According to r²SCAN+rVV10, Gd-doped tetragonal (P42/nmc) HfO2 with Gd on 6.25% of cation sites and compensating vacancies on 1.56% of O sites (epitaxially strained to the (001) plane of the polar phase at +1% biaxial strain, in its own lowest-energy orientation, single Hf30Gd2O63 SQS) (remark: the tetragonal cell is distorted, and is tetragonal only on average) has a volume per cation site of 34.44 Å³ and a mean in-plane stress (positive if tensile) of -3.3 GPa.

According to r²SCAN+rVV10, Y-doped wurtzite AlN with Y on 8.33% of cation sites ((0001) thin film under -3% biaxial strain, one quasirandom Al44Y4N48 supercell) has a volume per cation site of 20.93 Å³, a c/a ratio of 1.668, a mean internal parameter u of 0.3749 and a mean in-plane stress (positive if tensile) of -13.8 GPa.